DFT results

formula	space group	case	functional	remark	mh* (harmonic average over directions) [mₑ]
Pb3HgS2Se2	Cm	-	r²SCAN	-	0.458
beta-quartz SiO2	-	+2% strain along [0001], no Poisson relaxation	PBEsol	doubtful	2.826